| formula | system | theory | remark | harmonic wavenumber [cm-1] |
|---|---|---|---|---|
| hydroxylated (101) face of α-cristobalite SiO2 with 4.9 OH nm⁻² present as single silanols | gain peak (mostly the antisymmetric deformation of CH3 bonded to C) in the infrared difference spectrum (after less before, reacting groups only, field normal to the surface, 20 cm-1 line width) of the step O-SiMe3* + ZnEt2 → O-ZnEt* + SiMe3Et (earlier: SiMe3(NMe2) binds at O-H and loses NMe2 as HNMe2), cell area 1.6 nm² | r2SCAN+rVV10 | such values missed their lab check in r2SCAN+rVV10; the product may have lower forms | 1504 |